Computed values

Within PBEsol, Ta4NiGe (I422) is found to have a lowest principal resistivity ρ_min at 300 K (phonon scattering only) of 64.87 μΩ cm, a ratio of the largest to the smallest principal resistivity of 1.66 and a square-wire resistivity ρ (w = 8 nm, T = 300 K) of 83.0 μΩ cm.

Within r²SCAN, PtTe (R-3m) is found to have a lowest principal resistivity ρ_min at 300 K (phonon scattering only) of 10.80 μΩ cm.

Within PBEsol, Hf2ZrN (P63/mmc) is found to have a lowest principal resistivity ρ_min at 300 K (phonon scattering only) of 104.10 μΩ cm, a ratio of the largest to the smallest principal resistivity of 2.98, a ρph(77 K) from Ziman's resistivity formula of 29.54 μΩ cm, a relative temperature coefficient of the electron-phonon resistivity, d(ln ρ)/dT, at 300 K of 0.347 % per K, a Drude relaxation time at 300 K of 2.6 fs and a PBEsol plasma energy of 3.78 eV.

SrZnGe (P63/mmc) was studied in PBEsol, where its lowest principal resistivity ρ_min at 300 K (phonon scattering only) equals 71.19 μΩ cm, its ratio of the largest to the smallest principal resistivity equals 3.89 and its square-wire resistivity ρ (w = 8 nm, T = 300 K) equals 131.7 μΩ cm.

WSi (P213) was studied in PBEsol, where its lowest principal resistivity ρ_min at 300 K (phonon scattering only) equals 65.30 μΩ cm, its ratio of the largest to the smallest principal resistivity equals 1.00, its ρph(77 K) from Ziman's resistivity formula equals 11.87 μΩ cm, its relative temperature coefficient of the electron-phonon resistivity, d(ln ρ)/dT, at 300 K equals 0.36 % per K, its Drude relaxation time at 300 K equals 4.7 fs and its PBEsol plasma energy equals 4.00 eV.

PdTe (R3m) was studied in PBEsol, where its lowest principal resistivity ρ_min at 300 K (phonon scattering only) equals 17.39 μΩ cm, its ratio of the largest to the smallest principal resistivity equals 3.74, its ρph(77 K) from Ziman's resistivity formula equals 6.90 μΩ cm, its relative temperature coefficient of the electron-phonon resistivity, d(ln ρ)/dT, at 300 K equals 0.346 % per K, its Drude relaxation time at 300 K equals 9.7 fs and its PBEsol plasma energy equals 3.85 eV.

ScNi2Al5 (I4/mmm) was studied in PBEsol, where its lowest principal resistivity ρ_min at 300 K (phonon scattering only) equals 8.75 μΩ cm, its ratio of the largest to the smallest principal resistivity equals 1.86 and its square-wire resistivity ρ (w = 8 nm, T = 300 K) equals 19.7 μΩ cm.

NbPdAu (Imm2) was studied in PBEsol, where its lowest principal resistivity ρ_min at 300 K (phonon scattering only) equals 13.25 μΩ cm, its ratio of the largest to the smallest principal resistivity equals 2.30, its ρph(77 K) from Ziman's resistivity formula equals 2.95 μΩ cm, its relative temperature coefficient of the electron-phonon resistivity, d(ln ρ)/dT, at 300 K equals 0.36 % per K, its Drude relaxation time at 300 K equals 10.1 fs and its PBEsol plasma energy equals 5.09 eV.

Within PBEsol, TiMoC2 (P63/mmc) is found to have a lowest principal resistivity ρ_min at 300 K (phonon scattering only) of 27.05 μΩ cm, a ratio of the largest to the smallest principal resistivity of 1.46, a ρph(77 K) from Ziman's resistivity formula of 1.71 μΩ cm, a relative temperature coefficient of the electron-phonon resistivity, d(ln ρ)/dT, at 300 K of 0.514 % per K, a Drude relaxation time at 300 K of 57.3 fs and a PBEsol plasma energy of 1.68 eV.

Lu2Os (I4/mmm) was studied in PBEsol, where its lowest principal resistivity ρ_min at 300 K (phonon scattering only) equals 6.45 μΩ cm and its ratio of the largest to the smallest principal resistivity equals 2.06.

Within PBEsol, LaCoC2 (Amm2) is found to have a lowest principal resistivity ρ_min at 300 K (phonon scattering only) of 65.51 μΩ cm, a ratio of the largest to the smallest principal resistivity of 1.59, a ρph(77 K) from Ziman's resistivity formula of 8.59 μΩ cm, a relative temperature coefficient of the electron-phonon resistivity, d(ln ρ)/dT, at 300 K of 0.41 % per K, a Drude relaxation time at 300 K of 18.8 fs and a PBEsol plasma energy of 1.86 eV.

Heusler Rh2MnSn was studied in PBEsol, where its lowest principal resistivity ρ_min at 300 K (phonon scattering only) equals 14.16 μΩ cm, its mean spin polarization of the phonon-limited electrical conductivity equals 50 %, its magnitude of the mean phonon-limited current spin polarization equals 50 % and its highest spin polarisation of the phonon-limited conductivity along any direction equals 50 %.